Computed values

Compound & Symmetry & expt. & Theory & Result \\
\hline
CaZrTeO6 & P-31c & - & r²SCAN shifted to the HSE06 gap & refractive index n (λ → ∞) 1.86; ε_∞ 3.46; index of refraction n for 589 nm light 1.89; birefringence in the long-wavelength limit 0.116; birefringence Δn at 589 nm 0.125; Abbe number 42 \\
Li₄TbHo₃Te₈ & R3̄m, No. 166 & - & r²SCAN+rVV10 shifted to the HSE06 gap & refractive index n (λ → ∞) 2.77; ε_∞ 7.69; index of refraction n for 589 nm light 3.16; birefringence in the long-wavelength limit 0.136; birefringence Δn at 589 nm 0.270; photon energy at which the direct absorption coefficient reaches 1 μm⁻¹ 2.80 eV \\
Sc₃SI₄Br₃ & P3m1, No. 156 & - & r²SCAN+rVV10 shifted to the HSE06 gap & refractive index n (λ → ∞) 2.19; ε_∞ 4.80; index of refraction n for 589 nm light 2.32; birefringence in the long-wavelength limit 0.107; birefringence Δn at 589 nm 0.145; photon energy at which the direct absorption coefficient reaches 1 μm⁻¹ 2.99 eV \\
C₂H₁₆N₄O₁₈P₂U₂ & P1̄, No. 2 & - & r²SCAN+rVV10 shifted to the HSE06 gap & refractive index n (λ → ∞) 1.67; ε_∞ 2.79; index of refraction n for 589 nm light 1.69; birefringence in the long-wavelength limit 0.032; birefringence Δn at 589 nm 0.038; Abbe number 42 \\
CaAgCuF₆ & P3̄1c, No. 163 & - & r²SCAN shifted to the HSE06 gap & refractive index n (λ → ∞) 2.36; ε_∞ 5.56; index of refraction n for 589 nm light 0.47; birefringence in the long-wavelength limit 0.070; birefringence Δn at 589 nm 0.317; photon energy at which the direct absorption coefficient reaches 1 μm⁻¹ 1.37 eV \\
TlNi(CO₃)₂ & R3̄, No. 148 & - & r²SCAN+U shifted to the HSE06 gap & refractive index n (λ → ∞) 2.42; ε_∞ 5.86; index of refraction n for 589 nm light 2.20; birefringence in the long-wavelength limit 0.838; birefringence Δn at 589 nm 0.349; photon energy at which the direct absorption coefficient reaches 1 μm⁻¹ 1.11 eV \\
RuOCl₂ & Immm, No. 71 & - & r²SCAN+rVV10 shifted to the HSE06 gap & refractive index n (λ → ∞) 3.37; ε_∞ 11.4; birefringence in the long-wavelength limit 2.588; birefringence Δn at 589 nm 11.662; photon energy at which the direct absorption coefficient reaches 1 μm⁻¹ 2.09 eV; calculated energy difference ΔE (absorption onset minus band gap) 0.00 eV \\
Mn₃Si₂Se₆ & P3̄1c, No. 163 & - & r²SCAN shifted to the HSE06 gap & refractive index n (λ → ∞) 2.67; ε_∞ 7.11; index of refraction n for 589 nm light 2.88; birefringence in the long-wavelength limit 0.180; birefringence Δn at 589 nm 0.215; photon energy at which the direct absorption coefficient reaches 1 μm⁻¹ 2.62 eV \\
VOF & Ama2, No. 40 & - & r²SCAN+U shifted to the HSE06 gap & refractive index n (λ → ∞) 2.07; ε_∞ 4.29; index of refraction n for 589 nm light 2.39; birefringence in the long-wavelength limit 0.051; birefringence Δn at 589 nm 0.100; photon energy at which the direct absorption coefficient reaches 1 μm⁻¹ 2.15 eV \\
CsNpSe₂F & P2₁/m, No. 11 & - & r²SCAN+rVV10 shifted to the HSE06 gap & refractive index n (λ → ∞) 2.13; ε_∞ 4.52; index of refraction n for 589 nm light 2.30; birefringence in the long-wavelength limit 0.359; birefringence Δn at 589 nm 0.523; photon energy at which the direct absorption coefficient reaches 1 μm⁻¹ 2.47 eV \\
α-Cu(IO₃)₂ & - & refractive index = 2 (α, single crystal, at 589 nm, greatest principal value) & r²SCAN shifted to the HSE06 gap & refractive index n (λ → ∞) 1.99; ε_∞ 3.97; index of refraction n for 589 nm light 2.04; birefringence in the long-wavelength limit 0.208; birefringence Δn at 589 nm 0.229; Abbe number 27 \\
Rb3Ge2Cl7 & I4/mmm & - & r²SCAN+rVV10 shifted to the HSE06 gap & refractive index n (λ → ∞) 2.13; ε_∞ 4.52; index of refraction n for 589 nm light 2.27; birefringence in the long-wavelength limit 0.236; birefringence Δn at 589 nm 0.283; photon energy at which the direct absorption coefficient reaches 1 μm⁻¹ 1.72 eV \\
LiCl₅ & Cm, No. 8 & - & r²SCAN+rVV10 shifted to the HSE06 gap & refractive index n (λ → ∞) 1.88; ε_∞ 3.54; index of refraction n for 589 nm light 1.96; birefringence in the long-wavelength limit 0.727; birefringence Δn at 589 nm 0.870; photon energy at which the direct absorption coefficient reaches 1 μm⁻¹ 3.86 eV \\
Au₃SbS₃ & R3c, No. 161 & - & r²SCAN shifted to the HSE06 gap & refractive index n (λ → ∞) 3.07; ε_∞ 9.43; index of refraction n for 589 nm light 3.58; birefringence in the long-wavelength limit 0.006; birefringence Δn at 589 nm 0.107; photon energy at which the direct absorption coefficient reaches 1 μm⁻¹ 2.34 eV \\
C₂₆H₂₈CoN₆O₈ & P1̄, No. 2 & - & r²SCAN+rVV10 shifted to the HSE06 gap & refractive index n (λ → ∞) 1.73; ε_∞ 2.98; index of refraction n for 589 nm light 1.77; birefringence in the long-wavelength limit 0.287; birefringence Δn at 589 nm 0.326; Abbe number 23 \\
C₂₀H₂₈NiS₆ & P1̄, No. 2 & - & r²SCAN+rVV10 shifted to the HSE06 gap & refractive index n (λ → ∞) 2.50; ε_∞ 6.24; index of refraction n for 589 nm light 1.73; birefringence in the long-wavelength limit 1.580; birefringence Δn at 589 nm 0.556; photon energy at which the direct absorption coefficient reaches 1 μm⁻¹ 0.83 eV \\
Na₃AuIn₃O₈ & C2/m, No. 12 & - & r²SCAN shifted to the HSE06 gap & refractive index n (λ → ∞) 2.08; ε_∞ 4.34; index of refraction n for 589 nm light 2.58; birefringence in the long-wavelength limit 0.307; birefringence Δn at 589 nm 1.158; photon energy at which the direct absorption coefficient reaches 1 μm⁻¹ 2.11 eV \\
K₃Ho₂ScTe₆ & C2/m, No. 12 & - & r²SCAN+rVV10 shifted to the HSE06 gap & refractive index n (λ → ∞) 2.50; ε_∞ 6.27; index of refraction n for 589 nm light 2.80; birefringence in the long-wavelength limit 0.190; birefringence Δn at 589 nm 0.345; photon energy at which the direct absorption coefficient reaches 1 μm⁻¹ 2.62 eV \\
KBiP₂S₆ & P2₁, No. 4 & - & r²SCAN shifted to the HSE06 gap + SOC & refractive index n (λ → ∞) 2.50; ε_∞ 6.26; index of refraction n for 589 nm light 2.77; birefringence in the long-wavelength limit 0.093; birefringence Δn at 589 nm 0.127; photon energy at which the direct absorption coefficient reaches 1 μm⁻¹ 2.53 eV \\
Ag10Ge4O13 & P-1 & - & r²SCAN shifted to the HSE06 gap & refractive index n (λ → ∞) 2.22; ε_∞ 4.91; index of refraction n for 589 nm light 2.39; birefringence in the long-wavelength limit 0.037; birefringence Δn at 589 nm 0.044; photon energy at which the direct absorption coefficient reaches 1 μm⁻¹ 1.63 eV \\
Ca₂MnTe₃ & Cmcm, No. 63 & - & r²SCAN+rVV10 shifted to the HSE06 gap & refractive index n (λ → ∞) 2.58; ε_∞ 6.67; index of refraction n for 589 nm light 2.85; birefringence in the long-wavelength limit 0.030; birefringence Δn at 589 nm 0.022; photon energy at which the direct absorption coefficient reaches 1 μm⁻¹ 2.69 eV \\
Li2SrPaCl8 & Cmmm & - & r²SCAN+rVV10 shifted to the HSE06 gap & refractive index n (λ → ∞) 1.67; ε_∞ 2.77; index of refraction n for 589 nm light 1.69; birefringence in the long-wavelength limit 0.043; birefringence Δn at 589 nm 0.046; Abbe number 48 \\
ZnFeI₄ & I4̄, No. 82 & - & r²SCAN+U+rVV10 shifted to the HSE06 gap & refractive index n (λ → ∞) 2.06; ε_∞ 4.26; index of refraction n for 589 nm light 2.15; birefringence in the long-wavelength limit 0.009; birefringence Δn at 589 nm 0.006; Abbe number 17 \\
BiCrUO6 & P-31c & - & r²SCAN+U shifted to the HSE06 gap & refractive index n (λ → ∞) 2.29; ε_∞ 5.26; index of refraction n for 589 nm light 2.39; birefringence in the long-wavelength limit 0.112; birefringence Δn at 589 nm 0.121; Abbe number 16 \\